Computed values

When MgZnHgO3 (P2/m) (+2% uniaxial strain along [001], other dimensions held) is calculated with hybrid DFT (HSE06), the calculated energy gap is 2.07 eV. When CS2 (Pa-3, cubic) is calculated with vdW-DF2, the calculated energy gap is 3.09 eV. When Si2GeSn (Fmm2, orthorhombic) (P = 3 GPa) is calculated with hybrid DFT (HSE06), the calculated energy gap is 0.44 eV. We ran hybrid DFT (HSE06) on Ga2GeSb2Te7 (P-3m1, trigonal) (with the lattice vectors of Sc2GeSb2Te7) and found that its calculated energy gap is 0.00 eV. When HfPt2Se3Te3 (P3m1) is calculated with HSE12+SOC, the calculated energy gap is 0.00 eV. We ran hybrid DFT (HSE06) on CdSiN2 (I-42d) (+2.4% biaxial strain in the (001) plane, other dimensions held) and found that its calculated energy gap is 2.76 eV. When Cd4S3Te (Cm) (-1% uniaxial strain along [100]) is calculated with DFT-LDA, the calculated energy gap is 0.28 eV. We ran WC on SrPdCu2 (R-3m, rhombohedral) and found that its calculated energy gap is 0.00 eV.